r2SCAN+D4 run on α-VIr finished: magnetic moment per atom = 0.00 Bohr magnetons per atom
HSE06+D3 run on Ca4GdO(BO3)3 (Cm) (remark: in its own antiferromagnetic order) finished: magnetic moment per atom = 0.00 Bohr magnetons per atom
BLYP run on Th3Si2 (P4/mbm) finished: magnetic moment per atom = 0.00 Bohr magnetons per atom
optB88-vdW run on Mn3B4 (Immm) finished: magnetic moment per atom = 0.30 Bohr magnetons per atom
B3LYP run on Sc5Pb3 (P63/mcm) finished: magnetic moment per atom = 0.00 Bohr magnetons per atom
RPBE run on FeAl2O4 (Fd-3m) (remark: in its own antiferromagnetic order) finished: magnetic moment per atom = 0.00 Bohr magnetons per atom
rVV10 run on EuVO4 (I41/amd) finished: magnetic moment per atom = 1.00 Bohr magnetons per atom
revTPSS run on pyrochlore Yb2Ti2O7 finished: magnetic moment per atom = 0.18 Bohr magnetons per atom
optB86b-vdW run on corundum-type Ti2O3 finished: magnetic moment per atom = 0.00 Bohr magnetons per atom
rev-vdW-DF2 run on C14 HfMn2 finished: magnetic moment per atom = 0.34 Bohr magnetons per atom
vdW-DF-cx run on CsCl-type TiCo finished: magnetic moment per atom = 0.38 Bohr magnetons per atom
r2SCAN0 run on C14 TiCr2 (P63/mmc) finished: magnetic moment per atom = 0.77 Bohr magnetons per atom
GGA-PBEsol run on thiospinel CuV2S4 (remark: in its own antiferromagnetic order) finished: magnetic moment per atom = 0.00 Bohr magnetons per atom
AM05 run on USi3 (Pm-3m) finished: magnetic moment per atom = 0.00 Bohr magnetons per atom
B3LYP run on Pd2MnSn (Fm-3m) finished: magnetic moment per atom = 1.16 Bohr magnetons per atom [observed: saturation moment per atom = 1.05 μB (ground state)]
PBE+D3 run on LuCoC2 (Amm2) finished: magnetic moment per atom = 0.00 Bohr magnetons per atom